First-principles data

r2SCAN run on CaCuMg14O16 [#123] finished: shear modulus = 120 GPa, elastic modulus (E) = 289 GPa, Poisson's ratio = 0.20, theoretical density = 3.77 g/cm³, modulus of hydrostatic compression = 162 GPa, universal anisotropy = 0.16
r2SCAN+rVV10 run on Ga4GeSb2Se [#121] finished: shear modulus = 34.6 GPa, elastic modulus (E) = 86.5 GPa, Poisson's ratio = 0.25, theoretical density = 5.39 g/cm³, modulus of hydrostatic compression = 57.7 GPa, universal anisotropy = 0.46